First-principles data

According to TPSS, WC-type ruthenium monoboride has a density of states within about 0.2 eV of the Fermi energy of 0.277 states/eV per atom and a mean Fermi speed of 6.598 10⁵ m/s.
At the PBEsol level, DyCuNiGe2 (space group I-4m2) (-1.5% uniaxial strain along [100]) shows a density of states within about 0.2 eV of the Fermi energy of 1.851 states/eV per atom, a spin polarisation of the electronic states near the Fermi level of -75.61 %, a largest single-site spin moment (m_max) of 4.649 Bohr magnetons, a ΔE vs. the undeformed cell of 1.415 meV/atom and a uniaxial stress (tension positive) of -2.003 GPa.
According to r2SCAN, TaWMo2C4 (space group P3m1) (+2% biaxial strain in the (0001) plane) has a density of states within about 0.2 eV of the Fermi energy of 0.329 states/eV per atom, a ΔE vs. the undeformed cell of 20.04 meV/atom and an average in-plane stress (tensile positive) of 14.49 GPa.
According to LDA, InGa3AsSb3 (space group P3m1) (on the lattice of InGa3PSb3) has a density of states within about 0.2 eV of the Fermi energy of 0.069 states/eV per atom.
At the PBEsol level, ZnP2 (space group R3m) (+1% biaxial strain in the (11-20) plane) shows a density of states within about 0.2 eV of the Fermi energy of 0.312 states/eV per atom, a mean Fermi speed of 9.810 10⁵ m/s, a ΔE vs. the undeformed cell of 1.356 meV/atom and an average in-plane stress (tensile positive) of 1.600 GPa.
At the r²SCAN+rVV10 level, TiSiC2 (space group R3m) shows a density of states within about 0.2 eV of the Fermi energy of 0.364 states/eV per atom.
According to PBEsol, Sc4GeSe3 (space group Cmmm) has a density of states within about 0.2 eV of the Fermi energy of 0.427 states/eV per atom, a Voigt–Reuss–Hill shear modulus of 52.68 GPa, an E_VRH of 131.3 GPa, a Voigt-Reuss-Hill Poisson ratio ν_VRH of 0.246, a longitudinal acoustic velocity (polycrystalline average) of 5.532 km s⁻¹ and a v_t (polycrystal) of 3.209 km s⁻¹.
According to TM, AuCu2Al (space group F-43m) has a density of states within about 0.2 eV of the Fermi energy of 0.265 states/eV per atom and a mean Fermi speed of 12.11 10⁵ m/s.
At the HSE03+SOC level, iron (space group R-3m) shows a density of states within about 0.2 eV of the Fermi energy of 0.965 states/eV per atom and a mean Fermi speed of 3.959 10⁵ m/s.
At the r2SCAN level, V2Co3Pt (space group C2) (remark: doubtful) shows a density of states within about 0.2 eV of the Fermi energy of 0.935 states/eV per atom, a spin polarisation of the electronic states near the Fermi level of -39.82 % and a largest single-site spin moment (m_max) of 1.682 Bohr magnetons.
According to HSE06, Y3CoAl3Si2 (space group P-62m) (+4.5% shear strain between [0001] and [1-100]) has a density of states within about 0.2 eV of the Fermi energy of 0.190 states/eV per atom, a ΔE vs. the undeformed cell of 12.85 meV/atom and a shear stress σ_s of 4.899 GPa.
At the LDA level, dicobalt carbide (space group Pnnm) shows a density of states within about 0.2 eV of the Fermi energy of 0.946 states/eV per atom.
According to vdW-DF-C09, NiZrGeAs (space group P4/nmm) has a density of states within about 0.2 eV of the Fermi energy of 0.770 states/eV per atom, a spin polarisation of the electronic states near the Fermi level of -16.30 % and a largest single-site spin moment (m_max) of 0.122 Bohr magnetons.
According to BLYP, Ca2Pd2Zn (space group Immm) (+3.6% shear strain between [010] and [100]) has a density of states within about 0.2 eV of the Fermi energy of 0.413 states/eV per atom, a ΔE vs. the undeformed cell of 2.317 meV/atom and a shear stress σ_s of 1.121 GPa.
At the PBEsol level, MnPd4Cu3Ni (space group Fmm2) (at 2 GPa) shows a density of states within about 0.2 eV of the Fermi energy of 0.644 states/eV per atom, a spin polarisation of the electronic states near the Fermi level of -4.67 % and a largest single-site spin moment (m_max) of 3.543 Bohr magnetons.
According to rev-vdW-DF2, HfNb2Si3Ge3 (space group C2) has a density of states within about 0.2 eV of the Fermi energy of 0.242 states/eV per atom.
According to r2SCAN, Ir2Co7Ni (space group P3m1) (at 10 GPa) has a density of states within about 0.2 eV of the Fermi energy of 0.767 states/eV per atom, a spin polarisation of the electronic states near the Fermi level of -37.33 % and a largest single-site spin moment (m_max) of 1.970 Bohr magnetons.
According to r²SCAN-L, SrScAg2Ga2 (space group P-3m1) (+1.5% uniaxial strain along [0001]) has a density of states within about 0.2 eV of the Fermi energy of 0.524 states/eV per atom, a ΔE vs. the undeformed cell of 1.027 meV/atom and a uniaxial stress (tension positive) of 1.002 GPa.
At the r2SCAN level, a sheet of AmOBr (remark: doubtful) shows a density of states within about 0.2 eV of the Fermi energy of 0.493 states/eV per atom and a spin polarisation of the electronic states near the Fermi level of 100 %.
At the r²SCAN+rVV10 level, V3Co (space group Pm-3n) (+1% biaxial strain in the (110) plane) shows a density of states within about 0.2 eV of the Fermi energy of 0.650 states/eV per atom, a ΔE vs. the undeformed cell of 3.094 meV/atom and an average in-plane stress (tensile positive) of 4.037 GPa.
At the LDA level, K2MgCoH6 (space group P-3m1) shows a density of states within about 0.2 eV of the Fermi energy of 0.245 states/eV per atom.
At the r2SCAN level, Nb2SnSSe5 (space group P3m1) shows a density of states within about 0.2 eV of the Fermi energy of 0.509 states/eV per atom.
At the HSE12s level, Pb2Ti2O5 (space group P4/mmm) shows a density of states within about 0.2 eV of the Fermi energy of 0.196 states/eV per atom, a Voigt–Reuss–Hill shear modulus of 48.85 GPa, an E_VRH of 127.2 GPa, a C11 of 309.2 GPa, a C12 of 154.6 GPa and a C13 of 56.69 GPa.
According to r2SCAN, hafnium indium carbide MAX phase (-3% uniaxial strain along [1-100]) has a density of states within about 0.2 eV of the Fermi energy of 0.237 states/eV per atom, a ΔE vs. the undeformed cell of 13.95 meV/atom and a uniaxial stress (tension positive) of -8.612 GPa.